[r2SCAN+rVV10] bare Ru(0001), reaction Hf(NMe2)4 → Hf(NMe2)3* + NMe2* (Hf(NMe2)4 = tetrakis(dimethylamido)hafnium) at a full inhibitor layer of HCOOH (bound by HCOOH → CHO2* + ½ H2; 7.6 per nm²), less one molecule per cell,, 1.57 nm² cell (remark: the inhibitors move aside, over an unknown barrier): Bader charge of the reacting Ru atom at the transition state = 0.08 e, Bader charge of the reacting Hf atom at the transition state = 2.46 e, Bader charge of the reacting N atom at the transition state = -1.07 e
[DFT (r2SCAN)] magnesium interstitial in hydrogenated SiCN glass, 39 at.% hydrogen, q = 0, ensemble mean over amorphous models, lowest-energy site in each (remark: the glass is a bond-switching model): Bader charge of Mg = 1.67 e, net spin moment = 0 μB
[r2SCAN+rVV10//rev-vdW-DF2] COOH* → CO* + OH* on Rh(111) (remark: the same calculation in rev-vdW-DF2 missed its lab check; the slab's lower magnetic state isn't used): activation barrier from the adsorbed reactant = 0.57 eV
[PBE0-D3(BJ)/SMD//B3LYP-D4] reaction Si(SiH3)F2-SiH3 + HF2⁻ (Si-Si cleavage, aqueous, Si cluster model), 3 additional explicit waters, etchant concentration 1 mol/L, associative mechanism, alternative to the lowest-energy path located (remark: this method missed its lab check; the vibrations don't confirm a saddle): Gibbs energy barrier at 25 °C (largest rise from the reactants or any minimum reached first) = 69.5 kJ/mol
[ωB97M-V//ωB97X-D3(BJ)] gaseous Zr(MeCp)Me, name: methyl(methylcyclopentadienyl)zirconium (remark: a ground state's spin is unsure): Zr 4d share of the extra electron's orbital in the relaxed anion = 82 %, C 2p share of the extra electron's orbital in the relaxed anion = 12 %, root-mean-square radius of the extra electron's orbital in the relaxed anion = 1.9 Å
[DFT (r2SCAN)] amorphous Ga2O3, Ga atom (with a share of the trapped electrons; neighbours O at 1.95, 1.97, 1.98 and 2.21 Å; nearest metal Ga at 2.51 Å; 3.36 Å from the defect) at interstitial H (charge -1; as a hydroxyl; nearest metals Ga at 2.4 Å, Ga at 2.6 Å, Ga at 2.7 Å, Ga at 2.8 Å and Ga at 2.9 Å) (remark: not checked against measurements; a learned potential made the glass; metals trap two of the electrons, and in HSE06 such forms are almost never as stable as charge +1; includes a lasting rearrangement of the glass; without the cell's charged background, about 0.2 eV higher per unit of positive charge; with the core hole its sign may differ): initial-state Ga 1s binding-energy shift (relative to its element's mean in the defect-free film) = 0.07 eV, initial-state Ga 1s binding-energy shift (relative to the same atom without the defect) = 0.17 eV
[r2SCAN+rVV10] rock salt GaN with Mg on 8.33% of the cation sites and Ti on 8.33% of the cation sites, stress-free, one quasi-random Ga40Mg4Ti4N48 cell: effective coordination number of Ga = 6.0, mean bond length of Ga = 2.106 Å, effective coordination number of Ti = 5.8, mean bond length of Ti = 2.077 Å, effective coordination number of Mg = 6.0, mean bond length of Mg = 2.177 Å
[optB88-vdW//r2SCAN+rVV10] wurtzite CoO(0001) with 5.7 bridging OH per nm² (a model of native cobalt oxide), reaction Mo(CO)6 → Mo(CO)5* + CO, supercell area of 1.40 nm² (remark: r2SCAN+rVV10 missed its lab check on barriers; this method nearly closes the oxide's gap): activation barrier (from the adsorbed state) = 0.78 eV, transition-state energy (relative to the separated reactants) = 0.17 eV
[rev-vdW-DF2//r2SCAN+rVV10] a-InGaZnO4 with a surface OH coverage of 6.9 per nm², reaction [C4H9S]* + HfCl4 → Cl* + [C4H9S]HfCl3 at a full inhibitor layer of butanethiol (bound by BuSH + OH* → C4H9S* + H2O; 5.2 per nm²), supercell area of 1.16 nm² (remark: not checked against measurements; one patch of a glass that a learned potential made; the separated products may be too high; the slab has a lower form): reaction energy (from the separated reactants to the separated products) = 0.37 eV
[TASK on r2SCAN geometries] β-Ga2O3:H (C2/m) with [H] = 1.6×10²¹ cm⁻³ (2.78% of the O sites), periodic supercell, dopant charge state q = 0, site next to 3 Ga (1 on tetrahedral sites), undoped r2SCAN cell parameters, site point group m, SOC not included (remark: the same calculation in HSE06 missed its lab check; another form is close in energy, and other methods may prefer it): calculated change in the band gap on doping (between the host-like band edges) = 0.156 eV
[DFT (r2SCAN)] added Ti atom in a-Ru37Ta37N26, relaxed from the largest voids, site-averaged (remark: a learned potential made the glass): Bader charge of Ti (at rest) = 1.60 e, Bader volume of Ti (at rest) = 8.7 Å³, magnetic moment of Ti (at rest) = 0.0 μB, distance from Ti to its nearest atom (at rest) = 1.98 Å
[HSE06-D3//r2SCAN+rVV10] acetylacetone (enol) adsorbed on dried amorphous SiO2, with strained, exposed Si and 1.4 free OH per nm², 0.69 intact molecules per nm² (remark: the same calculation in r2SCAN+rVV10 missed its lab check; one small patch, and a learned potential made the glass; the surface is metastable, as it has a lower form; at best metastable, as a reacted form is lower in r2SCAN+rVV10): adsorption energy (negative if bound) = -1.75 eV
[LDA on r2SCAN+rVV10 geometries] suspended 8-cation-layer-thick TiO2 membrane cut parallel to the (100) plane of anatase (I41/amd), 2×1 cell, with 4 × (O replaced by 2 F) on each face per 72 Å² cell (remark: not checked against measurements; these methods wrongly put other TiO2 phases below rutile): energy relative to the bulk rutile (P42/mnm) phase and free HF and H2O at 0 K = -188.4 meV per cation, energy of the crystal that it was cut from relative to the bulk rutile (P42/mnm) phase = -35.8 meV per cation
[LAK on r2SCAN geometries] amorphous ternary oxide containing indium and zinc in a mole ratio of 1 to 3, O atom (bonded to 1 In and 3 Zn; to 2 In and 2 Zn without the defect; 2.03 Å from the defect) at an O vacancy holding one H (charge -1; as H on metal; the missing O was bonded to 1 In and 3 Zn; nearest metals Zn at 1.5 Å, Zn at 2.0 Å, Zn at 2.1 Å, In at 2.1 Å and In at 3.5 Å) (remark: such values missed their lab check; a learned potential made the glass; it may ionize in a larger cell; metals trap two of the electrons, and in HSE06 such forms are almost never as stable as charge +1): quadrupole coupling C_Q of ¹⁷O = -0.81 MHz
[hybrid DFT (HSE06)] 4H-SiC (space group P63mc), Mo on Si's site, on the 2a site with 4 C neighbours at a mean 1.88 Å: highest stable charge = 2 e
[ωB97X-D3(BJ)] initial complex of WCl5 with SiH(CH3)3 on the gas-phase ligand-exchange pathway to WHCl4 + SiCl(CH3)3, spin multiplicity 2: Si-Cl distance (bond that the reaction forms) = 3.51 Å, Si-Cl Mayer bond order (bond that the reaction forms) = 0.02